We ran GGA-PBEsol on orthorhombic K2Pt3Te4 in Fmmm (remark: doubtful) and found that its one-third of the trace of the high-frequency dielectric tensor is 11.16 and its mean long-wavelength refractive index is 3.341.

When tetragonal Al5N2As3 in I-4m2 is calculated with GGA-PBEsol (remark: doubtful), the one-third of the trace of the high-frequency dielectric tensor is 8.872 and the mean long-wavelength refractive index is 2.979.

When rhombohedral MgSnBr6 in R-3 (ε_biax = +1.5% in the (0001) plane) is calculated with EV93, the one-third of the trace of the high-frequency dielectric tensor is 4.359 and the mean long-wavelength refractive index is 2.088.

When monoclinic Na3Ir3Se5S in Cm is calculated with GGA-PBEsol (remark: doubtful), the one-third of the trace of the high-frequency dielectric tensor is 12.11 and the mean long-wavelength refractive index is 3.480.

When triclinic PtTeCl2 in P-1 is calculated with GAM (remark: doubtful), the one-third of the trace of the high-frequency dielectric tensor is 9.001 and the mean long-wavelength refractive index is 3.000.

When monoclinic Li2SiTe3 in Cc is calculated with r2SCAN+D3(BJ)-ATM, the one-third of the trace of the high-frequency dielectric tensor is 5.972 and the mean long-wavelength refractive index is 2.444.

We ran r2SCAN+D3(BJ) on monoclinic LaYTa2O8 in P2 (ε_biax = -1.2% in the (001) plane) and found that its one-third of the trace of the high-frequency dielectric tensor is 4.347 and its mean long-wavelength refractive index is 2.085.

We ran GGA-PBEsol on triclinic Cu4Zn2Si2Se5S3 in P1 (remark: doubtful) and found that its one-third of the trace of the high-frequency dielectric tensor is 8.773 and its mean long-wavelength refractive index is 2.962.